{"compound": "Ga3AlP3Sb", "space_group": "Amm2", "system": "neutral Ga-on-Al antisite, 32-atom cell, from the pure elements", "method": "r²SCAN", "defect formation enthalpy ΔHf [eV]": 0.21}
{"compound": "CoPd4", "space_group": "C2/m", "method": "HISS", "computed Eg [eV]": 0.00}
{"compound": "monoclinic FeGe2NaO6", "space_group": "No. 15", "method": "WC", "remark": "not the ground state", "computed Eg [eV]": 0.83}
{"compound": "hexagonal AgZn6Zr2", "space_group": "No. 191", "method": "GGA-PBEsol", "near-Fermi-level density of states (DOS, window half-width ≈ 0.2 eV) [states/eV per atom]": 0.475}